Crystal	Space group	Functional	Volume [Å³ per atom]
AlAs2B2Sb	P3m1, trigonal	PET-OMat-S (machine-learned potential)	18.7